compound & space group & system & functional & remark & result & lab value \\
\hline
La3Te4 & I-43d & S substituting for Te, 1 in 16 & GGA-PBEsol & - & density of states N(E) averaged over approximately E_F ± 0.4 eV 0.751 states/eV per atom & - \\
WRh5 & P-62m & - & r²SCAN & - & a-axis lattice constant 4.718 angstrom; c lattice constant 4.343 angstrom & - \\
WInO4 & P21/c & (001) surface, 8.0 Å film & r²SCAN & - & density of states N(E) averaged over approximately E_F ± 0.2 eV 0.239 states/eV per atom & - \\
wolframite-type GaTaO4 & P2/c & C substituting for O (next to 2 Ga and 1 Ta), 1 in 16 & HSE & doubtful: it includes the strain energy of another functional's geometry & substitutional energy 7.87 eV & - \\
GdVO4 & I41/amd & - & HSE & - & calculated largest gap near E_F 4.464 eV; calculated gap between the highest occupied and lowest unoccupied levels 4.464 eV; highest spin magnetic moment among all atomic sites 6.843 μ_B & - \\
Au1 Ga2 Sr1 Zn1 & I4̄m2, No. 119 & neutral Au vacancy, 25-atom cell & r2SCAN+SOC & - & density of states N(E) averaged over approximately E_F ± 0.4 eV 0.422 states/eV per atom & - \\
LiI & Fm-3m & S substituting for I, 1 in 27 & DFT-LDA & - & calculated largest gap near E_F 4.035 eV; calculated gap between the highest occupied and lowest unoccupied levels 0.000 eV & undoped LiI (Fm-3m): band gap 5.9 eV \\
Cd1 Rb2 S4 Zn2 & C2/m, No. 12 & - & PET-OMat-S+D3(BJ) (machine-learned potential) & - & bulk modulus K 35 GPa & - \\
Au8 Cu1 In2 & Immm, No. 71 & - & r2SCAN+SOC & - & density of states N(E) averaged over approximately E_F ± 0.4 eV 0.319 states/eV per atom & - \\
(110)-oriented B1 americium phosphide surface & - & 8.0 Å film & HLE17 & - & density of states N(E) averaged over approximately E_F ± 0.2 eV 0.665 states/eV per atom; near-E_F spin polarization 97.25 %; highest spin magnetic moment among all atomic sites 6.641 μ_B & - \\
Hf2 In3 Zr1 & - & (010) surface slab, about 13 Å thick ({110} on the underlying tetragonal axes), with Ga for the outermost In & rMS-RPBEl & - & WF 3.58 eV & - \\
Al5 As2 N3 & C2, No. 5 & - & GGA-PBEsol & - & ΔH_f -0.84 eV per atom & - \\
(010)-oriented Ga1 Ge1 La1 Zn2 surface & Imm2, No. 44 & 4.3 Å film & r2SCAN+SOC & - & surface energy γ 1.03 J m-2 & - \\
Al1 Au2 Ca1 Ga1 & I4̄m2, No. 119 & - & SevenNet-0 (machine-learned potential) & - & ΔH_f -0.60 eV per atom & - \\
Hf3 Pd5 & P4/mmm, No. 123 & Zn-for-Pd substitution (site 2 of 3), 1 in 20 & r2SCAN+rVV10 & doubtful: it includes the strain energy of another functional's geometry & substitutional energy 0.73 eV & - \\
UOSe & P4/nmm & - & r²SCAN & doubtful & density of states N(E) averaged over approximately E_F ± 0.4 eV 0.721 states/eV per atom; near-E_F spin polarization 96.90 % & - \\